Calculated properties

Ca2ThNpN4 (space group P2/m)
functional: DFT-r2SCAN
electron mass (at 9° from [10−1]): 0.39 m_e
electron mass (at 10° from [101]): 0.62 m_e
electron mass (along b): 0.70 m_e

Fr2Np3O8(TeO3)2 (space group P-1)
functional: DFT-r2SCAN
electron mass (at 7° from [1−1−1]): 6.8 m_e
electron mass (at 23° from the normal to the bc plane): 18 m_e

CsRb2GeF7 (space group P4/mbm)
functional: DFT-r2SCAN
electron mass (in the ab plane): 0.60 m_e
electron mass (along c): 0.61 m_e

SrNi2TeO6 (space group R3)
functional: r2SCAN+U
electron mass (in the ab plane): 0.41 m_e
electron mass (along c): 0.38 m_e

C3H5NS2 (space group P-1)
functional: r2SCAN+rVV10
electron mass (at 9° from the normal to the bc plane): 1.8 m_e
electron mass (at 7° from [011]): 3.8 m_e
electron mass (at 15° from [01−1]): 7.9 m_e

K3CeAc2S6 (space group C2/m)
functional: r2SCAN+rVV10
electron mass (at 2° from a): 10 m_e
electron mass (along b): 11 m_e
electron mass (at 2° from the normal to the ab plane): 22 m_e

SrLuGe4N7 (space group P63mc)
functional: DFT-r2SCAN
electron mass (in the ab plane): 0.25 m_e
electron mass (along c): 0.31 m_e

La3GaSe6 (space group Cmc21)
functional: r2SCAN+rVV10
electron mass (along a): 0.77 m_e
electron mass (along c): 0.85 m_e
electron mass (along b): 1.6 m_e

CuMnSbO6 (space group P42nm)
functional: r2SCAN+U
electron mass (in the ab plane): 3.3 m_e
electron mass (along c): 3.7 m_e

Ba2MnO4 (space group Pnma)
functional: r2SCAN+U
electron mass (along b): 0.92 m_e
electron mass (along a): 18 m_e

Li8NbO6 (space group P-1)
functional: DFT-r2SCAN
electron mass (at 27° from [110]): 6.8 m_e
electron mass (at 17° from b): 11 m_e
electron mass (at 16° from the normal to the ab plane): 23 m_e

Ca4P2O (space group I4/mmm)
functional: DFT-r2SCAN
electron mass (in the ab plane): 0.26 m_e
electron mass (along c): 1.1 m_e